monoclinic ordered Sn<sub>0.5</sub>Si<sub>2.5</sub>Ge<sub>2</sub>C [Cm, #8] | GGA-PBE | shortest C–neighbor distance in the first coordination shell 1.914 Å | d<sub>max</sub> from C to its first coordination shell 2.254 Å